DFT results

crystal, case, theory, remark, result
hydrogen-terminated silicon (110) with one Si-H bond per top-layer atom, "etch step (*Si)SiF3 + HF(g) + HF(g) → *SiH + HF(g) + SiF4(g) (HF breaking the last Si-Si back bond, with a second HF as the proton's relay; once the site has reacted with 2 HF), 1.25 nm² surface cell", transition-state theory on HSE06-D3(BJ)//r²SCAN+rVV10, r2SCAN+rVV10 missed its lab check on barriers, "log10 of the forward rate constant (s⁻¹) at 25 °C, starting from the adsorbed reactant -18.3; log10 of the forward rate constant (s⁻¹) at 250 °C, starting from the adsorbed reactant -4.7; log10 of the forward rate constant (s⁻¹) at 600 °C, starting from the adsorbed reactant 2.6"
α-cristobalite SiO2(101) with 4.9 single silanols per nm², "reaction O-SiMe3* + NH2 → O-SiMe2(CH2)* + NH3 (hydrogen abstraction by a radical; following O-H* + SiMe3(NMe2) → O-SiMe3* + HNMe2; the grafted Si is bonded to one O of the surface), 1.63 nm² cell", transition-state theory on rev-vdW-DF2//r²SCAN+rVV10, not checked against measurements; depends on whether the radical takes a hydrogen bond, "base-10 logarithm of the rate constant (s⁻¹) at 300 °C, with the adsorbed state as the initial state 9.9; base-10 logarithm of the rate constant (s⁻¹) at 400 °C, with the adsorbed state as the initial state 10.4"
clean Si(001)-2×1 with its top two layers of Ge, "reaction Si2H6(g) → SiH3* + SiH3* (dissociative adsorption; the two halves go to neighbouring atoms of two dimers in one row) at whichever two nearby dimer atoms give the lowest path (bare Ge and bare Ge), 2.36 nm² surface cell", transition-state theory on HSE06-D3(BJ)//r²SCAN+rVV10, r2SCAN+rVV10 missed its lab check on barriers, "base-10 logarithm of the rate constant (s⁻¹) at 800 °C, with the adsorbed state as the initial state 7.3; base-10 logarithm of the rate constant (s⁻¹) at 1000 °C, with the adsorbed state as the initial state 7.9"
"NH₂/NH-terminated β-Si₃N₄(0001) (6.0 NH₂ nm⁻², 6.0 NH nm⁻²)", "reaction N-H* + Ru(EtCp)(dmpd) → N-Ru(EtCp)* + Hdmpd (first ligand exchange; dmpd = 2,4-dimethylpentadienyl), 1.50 nm² surface cell", transition-state theory on HSE06-D3(BJ)//r²SCAN+rVV10, r2SCAN+rVV10 missed its lab check on barriers; the products lie above the transition state, "base-10 logarithm of the rate constant (s⁻¹) at 100 °C, with the adsorbed state as the initial state -12.0; base-10 logarithm of the rate constant (s⁻¹) at 200 °C, with the adsorbed state as the initial state -6.8; base-10 logarithm of the rate constant (s⁻¹) at 300 °C, with the adsorbed state as the initial state -3.3; base-10 logarithm of the rate constant (s⁻¹) at 400 °C, with the adsorbed state as the initial state -0.9"